At the r2SCAN+rVV10 level, ferroelectric orthorhombic (Pca2_1) Hf₀.₅Zr₀.₅O₂(001) sandwiched between short-circuited Si-terminated CoSi₂(001) electrodes (8 cation planes thick, ordered alloy, fluorite-type CoSi2 strained to fit the film, abrupt single-domain model, polarization counted from cubic fluorite, with 1/2 O added and 1/2 H added for each outermost cation at its top interface, at the bottom electrode) (remark: this method missed its lab check; the electrode is strained by up to 5.1%; an electrode reconstructed; includes any change in the interface's bonding) shows an effective screening length of -0.020 angstrom.